First-principles data

## Pt-doped Σ9 (114)[1-10] symmetric tilt grain boundary in bcc Mo, A = 0.84 nm² per solute
r²SCAN results
remark: not checked against measurements
ΔE_seg,FS from substitutional bulk Mo, minimum-energy site on either fracture surface, negative if bound: -1.76 eV